First-principles data

| Formula | Symmetry | Functional | Result |
|---|---|---|---|
| Fe3AsN | I4/mcm | r²SCAN | highest spin moment in any atom-centred sphere 2.77 μB; energy of the lowest competing magnetic order relative to the lowest altermagnetic order -45 meV per magnetic atom |
| FeYbB4 | Pbam, No. 55 | r²SCAN | highest spin moment in any atom-centred sphere 1.35 μB; energy of the lowest competing magnetic order relative to the lowest altermagnetic order -13 meV per magnetic atom |
| HfTaMoO6 | P-31c | r2SCAN+U | highest spin moment in any atom-centred sphere 1.85 μB; average spin splitting in the highest 1 eV of occupied states 0.011 eV; average spin splitting in the lowest 1 eV of unoccupied states 0.025 eV; energy of the lowest competing magnetic order relative to the lowest altermagnetic order 2.3 meV per magnetic atom |
| UYK2Se4 | P2/m, No. 10 | r2SCAN+rVV10 | highest spin moment in any atom-centred sphere 2.66 μB |